DFT results

Formula & Space group & Theory & Result \\
\hline
U9B2N9 & Cmmm & r2SCAN & crystal density 13.65 g cm⁻³; energy above the lowest-energy combination of other phases 18 meV atom⁻¹; E_coh per atom 6.64 eV per atom; D(EF) 0.54 per eV per atom \\
rhombohedral BiAlO3 & R3c & r2SCAN+U & formation energy per atom -2.4 eV per atom \\